compound & method & remark & rate per path of exchange with a surface atom (25 °C) [s⁻¹] & rate per path of exchange with a surface atom (100 °C) [s⁻¹] & rate per path of exchange with a surface atom (250 °C) [s⁻¹] & rate per path of exchange with a surface atom (400 °C) [s⁻¹] \\
\hline
a single Ru adatom on Cu(100) under 1.5% of biaxial tension & transition-state theory on PBEsol with r2SCAN+rVV10's prefactor & not checked against measurements; the prefactor is assumed, and may be tenfold off & 2500 & 180000 & 2.2e+07 & 3.3e+08 \\